[r2SCAN meta-GGA] Au5Ca4Y [No. 123]: volume-specific absorption cross-section σ_abs/V of a small sphere in H₂O (400–700 nm) = 39 μm²/μm³, volume-specific absorption cross-section σ_abs/V of a small sphere in H₂O (700–1350 nm) = 4.6 μm²/μm³
[r2SCAN meta-GGA] ScAuSi [P-62m]: volume-specific absorption cross-section σ_abs/V of a small sphere in H₂O (400–700 nm) = 11 μm²/μm³, volume-specific absorption cross-section σ_abs/V of a small sphere in H₂O (700–1350 nm) = 4.4 μm²/μm³
[r2SCAN meta-GGA] LaAuN [P4/nmm]: volume-specific absorption cross-section σ_abs/V of a small sphere in H₂O (400–700 nm) = 15 μm²/μm³, volume-specific absorption cross-section σ_abs/V of a small sphere in H₂O (700–1350 nm) = 10 μm²/μm³
[r2SCAN meta-GGA] HfZr12Al3 [P4/mmm]: volume-specific absorption cross-section σ_abs/V of a small sphere in H₂O (400–700 nm) = 14 μm²/μm³, volume-specific absorption cross-section σ_abs/V of a small sphere in H₂O (700–1350 nm) = 4.2 μm²/μm³
[r2SCAN meta-GGA] CaCu4Rh [No. 216]: volume-specific absorption cross-section σ_abs/V of a small sphere in H₂O (400–700 nm) = 15 μm²/μm³, volume-specific absorption cross-section σ_abs/V of a small sphere in H₂O (700–1350 nm) = 3.5 μm²/μm³
[r2SCAN meta-GGA] As4BaNi2 [No. 139]: volume-specific absorption cross-section σ_abs/V of a small sphere in H₂O (400–700 nm) = 18 μm²/μm³, volume-specific absorption cross-section σ_abs/V of a small sphere in H₂O (700–1350 nm) = 5.2 μm²/μm³
[r2SCAN meta-GGA] CoPdV2 [No. 123]: volume-specific absorption cross-section σ_abs/V of a small sphere in H₂O (400–700 nm) = 10 μm²/μm³, volume-specific absorption cross-section σ_abs/V of a small sphere in H₂O (700–1350 nm) = 3.5 μm²/μm³
[r2SCAN meta-GGA] CCaCo2P [No. 63]: volume-specific absorption cross-section σ_abs/V of a small sphere in H₂O (400–700 nm) = 13 μm²/μm³, volume-specific absorption cross-section σ_abs/V of a small sphere in H₂O (700–1350 nm) = 4.7 μm²/μm³